First-principles data

compound  symmetry  case  theory  result
BiMo<sub>2</sub>O<sub>7</sub>  P-1  -  r2SCAN+rVV10  volume 14.5 Å3/atom
K<sub>2</sub>Mn<sub>7</sub>Fe<sub>4</sub>O<sub>20</sub>(OH)<sub>2</sub>  C2/m  -  r2SCAN+U  ρ<sub>calc</sub> 4.57 g/cm3; decomposition energy (negative if stable) 30 meV/atom
Ni<sub>2</sub>MoSe<sub>5</sub>  C2/m  -  r2SCAN+rVV10  volume 18.6 Å3/atom
LiFeSe<sub>2</sub>  P3m1  (11-20) facet  r²SCAN  surface energy σ 0.28 J/m²
CaTaWC  C2/m  -  r²SCAN  ρ<sub>calc</sub> 8.43 g/cm3; decomposition energy (negative if stable) 71 meV/atom; cohesion energy 6.68 eV per atom; DOS at E<sub>F</sub> 0.26 per eV per atom
SrInAlO<sub>4</sub>  P2<sub>1</sub>2<sub>1</sub>2<sub>1</sub>  -  r²SCAN  total magnetic moment per atom 0.00 μ_B/atom
As3Au3CuNb  #143  -  r2SCAN+rVV10  ρ<sub>calc</sub> 10.99 g/cm3; decomposition energy (negative if stable) 261 meV/atom; cohesion energy 3.94 eV per atom; DOS at E<sub>F</sub> 0.35 per eV per atom
Co<sub>4</sub>Ge<sub>5</sub>  Pnma  -  r²SCAN  ρ<sub>calc</sub> 7.93 g/cm3; decomposition energy (negative if stable) 127 meV/atom; cohesion energy 4.22 eV per atom; DOS at E<sub>F</sub> 0.20 per eV per atom